amorphous In-Ga oxide (In:Ga = 1:5), Ga atom (bonded to 5 O at 1.90 to 2.00 Å), defect-free, quenched sample 5 by LAK on r2SCAN geometries (remark: such values missed their lab check; a learned potential made the glass) -> quadrupole interaction constant C_Q of the ⁷¹Ga nucleus -12.9 MHz
amorphous indium gallium zinc oxide with an atomic ratio of In:Ga:Zn = 2:1:3, Ga atom (bonded to 4 O at 1.81 to 1.97 Å), melt-quench model no. 7, without defects by LAK on r2SCAN geometries (remark: such values missed their lab check; a learned potential made the glass; the sign means little, as η is near 1) -> quadrupole interaction constant C_Q of the ⁷¹Ga nucleus 22.9 MHz
amorphous indium gallium zinc oxide with an atomic ratio of In:Ga:Zn = 1:4:1, Ga atom (neighbours O at 1.77, 1.87 and 1.90 Å; H at 1.74 Å; nearest metal Ga at 3.15 Å; 1.74 Å from the defect) at an O vacancy holding one H (charge +1; as H on metal; the missing O was bonded to 1 In and 2 Ga; nearest metals Ga at 1.8 Å, Ga at 1.9 Å, In at 2.4 Å, Ga at 3.2 Å and Ga at 3.5 Å) by r²SCAN (remark: such values missed their lab check; a learned potential made the glass) -> quadrupole interaction constant C_Q of the ⁷¹Ga nucleus -24.8 MHz, asymmetry η_Q of the quadrupole coupling tensor 0.79
amorphous oxide of Ga and Zn in the atomic ratio 5:1, Ga atom (bonded to 4 O; to 5 O without the defect; 1.65 Å from the defect) at an O vacancy (charge 0; the missing O was bonded to 3 Ga; nearest metals Ga at 1.6 Å, Ga at 1.7 Å, Ga at 2.1 Å, Zn at 2.8 Å and Ga at 3.0 Å) by r²SCAN (remark: such values missed their lab check; a learned potential made the glass) -> quadrupole interaction constant C_Q of the ⁷¹Ga nucleus 22.9 MHz, asymmetry η_Q of the quadrupole coupling tensor 0.48
amorphous oxide of In and Ga in the atomic ratio 2:1, Ga atom (bonded to 5 O at 1.90 to 2.00 Å), melt-quench model no. 7, without defects by r2SCAN with semicore states (remark: such values missed their lab check; a learned potential made the glass) -> quadrupole interaction constant C_Q of the ⁷¹Ga nucleus 11.1 MHz
amorphous indium gallium zinc oxide with an atomic ratio of In:Ga:Zn = 2:3:1, Ga atom (bonded to 4 O; 2.95 Å from the defect) at an O vacancy (charge +2; the missing O was bonded to 2 In and 2 Ga; nearest metals Ga at 2.2 Å, In at 2.4 Å, In at 2.5 Å, Ga at 3.0 Å and Ga at 3.3 Å) by r²SCAN (remark: such values missed their lab check; a learned potential made the glass) -> quadrupole interaction constant C_Q of the ⁷¹Ga nucleus 21.7 MHz, asymmetry η_Q of the quadrupole coupling tensor 0.57
amorphous oxide of In and Ga in the atomic ratio 1:2, Ga atom (bonded to 4 O at 1.79 to 1.92 Å), melt-quench model no. 4, without defects by r2SCAN with semicore states (remark: such values missed their lab check; a learned potential made the glass) -> quadrupole interaction constant C_Q of the ⁷¹Ga nucleus -25.8 MHz
amorphous indium gallium zinc oxide with an atomic ratio of In:Ga:Zn = 2:1:2, Ga atom (bonded to 4 O; 3.34 Å from the defect) at an O vacancy holding one H (charge -1; as H on metal; the missing O was bonded to 3 In and 1 Ga; nearest metals Ga at 1.8 Å, In at 2.2 Å, In at 2.4 Å, In at 2.5 Å and Ga at 3.4 Å) by r²SCAN (remark: such values missed their lab check; a learned potential made the glass; it may ionize in a larger cell; metals trap two of the electrons, and in HSE06 such forms are almost never as stable as charge +1) -> quadrupole interaction constant C_Q of the ⁷¹Ga nucleus -18.2 MHz, asymmetry η_Q of the quadrupole coupling tensor 0.79
amorphous Ga-Zn oxide (Ga:Zn = 1:1), Ga atom (bonded to 4 O; 2.50 Å from the defect) at an O vacancy (charge +2; the missing O was bonded to 2 Ga and 1 Zn; nearest metals Zn at 2.1 Å, Ga at 2.1 Å, Ga at 2.5 Å, Ga at 3.1 Å and Ga at 3.7 Å) by r²SCAN (remark: such values missed their lab check; a learned potential made the glass; includes a lasting rearrangement of the glass) -> quadrupole interaction constant C_Q of the ⁷¹Ga nucleus 49.3 MHz, asymmetry η_Q of the quadrupole coupling tensor 0.17
amorphous oxide of Ga and Zn in the atomic ratio 2:1, Ga atom (bonded to 4 O; 3.91 Å from the defect) at an O vacancy holding one H (charge +1; as H on metal; the missing O was bonded to 2 Ga and 2 Zn; nearest metals Zn at 1.9 Å, Ga at 1.9 Å, Zn at 2.4 Å, Ga at 2.4 Å and Zn at 3.4 Å) by HSE06 on r2SCAN geometries (remark: such values missed their lab check; a learned potential made the glass) -> quadrupole interaction constant C_Q of the ⁷¹Ga nucleus 24.4 MHz
amorphous indium gallium zinc oxide with an atomic ratio of In:Ga:Zn = 1:3:2, Ga atom (bonded to 4 O at 1.81 to 1.87 Å) (the higher in coupling of 2 such), melt-quench model no. 8, without defects by r2SCAN with semicore states (remark: such values missed their lab check; a learned potential made the glass) -> quadrupole interaction constant C_Q of the ⁷¹Ga nucleus 16.2 MHz
amorphous oxide of Ga and Zn in the atomic ratio 1:2, Ga atom (with a share of the trapped electrons; neighbours O at 1.86, 1.89 and 1.94 Å; nearest metal Ga at 2.47 Å; 3.79 Å from the defect) at interstitial H (charge -1; as a hydroxyl; nearest metals Zn at 2.4 Å, Zn at 2.5 Å, Ga at 2.6 Å, Zn at 2.7 Å and Ga at 3.2 Å) by r²SCAN (remark: such values missed their lab check; a learned potential made the glass; the structure isn't a minimum in HSE06; metals trap two of the electrons, and in HSE06 such forms are almost never as stable as charge +1; includes a lasting rearrangement of the glass) -> quadrupole interaction constant C_Q of the ⁷¹Ga nucleus -21.0 MHz, asymmetry η_Q of the quadrupole coupling tensor 0.24
a-Ga2O3, Ga atom (bonded to 3 O; to 4 O without the defect; 2.30 Å from the defect) at an O vacancy holding two H (charge +2; as one H on metal and a hydroxyl; the missing O was bonded to 3 Ga; nearest metals Ga at 1.8 Å, Ga at 1.8 Å, Ga at 2.3 Å, Ga at 2.9 Å and Ga at 3.3 Å) by HSE06 on r2SCAN geometries (remark: such values missed their lab check; a learned potential made the glass) -> quadrupole interaction constant C_Q of the ⁷¹Ga nucleus 60.1 MHz
amorphous In-Ga-Zn oxide (In:Ga:Zn = 4:1:1), Ga atom (bonded to 4 O at 1.82 to 1.89 Å), defect-free, quenched sample 6 by r2SCAN with semicore states (remark: such values missed their lab check; a learned potential made the glass) -> quadrupole interaction constant C_Q of the ⁷¹Ga nucleus -12.4 MHz
amorphous indium gallium zinc oxide with an atomic ratio of In:Ga:Zn = 3:1:1, Ga atom (bonded to 4 O at 1.86 to 1.99 Å), melt-quench model no. 8, without defects by LAK on r2SCAN geometries (remark: such values missed their lab check; a learned potential made the glass) -> quadrupole interaction constant C_Q of the ⁷¹Ga nucleus 13.9 MHz
amorphous In-Ga-Zn oxide (In:Ga:Zn = 1:1:2), Ga atom (bonded to 4 O and 1 H; to 4 O without the defect; 1.72 Å from the defect) at an O vacancy holding one H (charge -1; as H on metal; the missing O was bonded to 1 In, 1 Ga and 2 Zn; nearest metals In at 1.7 Å, Zn at 2.1 Å, Zn at 2.2 Å, Ga at 2.6 Å and Ga at 3.5 Å) by r²SCAN (remark: such values missed their lab check; a learned potential made the glass; metals trap two of the electrons, and in HSE06 such forms are almost never as stable as charge +1) -> quadrupole interaction constant C_Q of the ⁷¹Ga nucleus -16.3 MHz, asymmetry η_Q of the quadrupole coupling tensor 0.88
amorphous indium gallium zinc oxide with an atomic ratio of In:Ga:Zn = 3:2:1, Ga atom (bonded to 4 O; 3.78 Å from the defect) at an O vacancy holding two H (charge +2; as one H on metal and a hydroxyl; the missing O was bonded to 1 In, 1 Ga and 1 Zn; nearest metals Zn at 1.9 Å, Ga at 1.9 Å, In at 2.3 Å, Ga at 3.3 Å and In at 3.7 Å) by r²SCAN (remark: such values missed their lab check; a learned potential made the glass) -> quadrupole interaction constant C_Q of the ⁷¹Ga nucleus 21.4 MHz, asymmetry η_Q of the quadrupole coupling tensor 0.53
amorphous oxide of In and Ga in the atomic ratio 3:1, Ga atom (bonded to 5 O; 2.67 Å from the defect) at interstitial H (charge -1; as a hydroxyl; nearest metals In at 2.5 Å, Ga at 2.7 Å, In at 2.8 Å, In at 2.8 Å and In at 3.1 Å) by r²SCAN (remark: such values missed their lab check; a learned potential made the glass; metals trap two of the electrons, and in HSE06 such forms are almost never as stable as charge +1) -> quadrupole interaction constant C_Q of the ⁷¹Ga nucleus 22.6 MHz, asymmetry η_Q of the quadrupole coupling tensor 0.50
low-density amorphous InGaZnO4 (5.53 g/cm³), Ga atom (neighbours O at 1.83, 1.90 and 1.95 Å; H at 1.54 Å; nearest metal Ga at 2.71 Å; 1.54 Å from the defect) at interstitial H (charge -1; as H on metal; nearest metals Ga at 1.5 Å, Ga at 2.7 Å, Ga at 2.8 Å, Ga at 3.2 Å and Zn at 3.3 Å) by r²SCAN (remark: such values missed their lab check; a learned potential made the glass; usually not the lowest form at this charge; includes a lasting rearrangement of the glass) -> quadrupole interaction constant C_Q of the ⁷¹Ga nucleus 32.9 MHz, asymmetry η_Q of the quadrupole coupling tensor 0.71
amorphous indium gallium zinc oxide with an atomic ratio of In:Ga:Zn = 3:1:2, Ga atom (with a share of the trapped electrons; neighbours O at 1.86, 1.87 and 2.00 Å; nearest metal In at 2.68 Å; 2.76 Å from the defect) at interstitial H (charge -1; as a hydroxyl; nearest metals Zn at 2.6 Å, In at 2.8 Å, Ga at 2.8 Å, In at 2.8 Å and Zn at 2.9 Å) by r²SCAN (remark: such values missed their lab check; a learned potential made the glass; it may ionize in a larger cell; metals trap two of the electrons, and in HSE06 such forms are almost never as stable as charge +1; the sign means little, as η is near 1) -> quadrupole interaction constant C_Q of the ⁷¹Ga nucleus 20.2 MHz, asymmetry η_Q of the quadrupole coupling tensor 0.95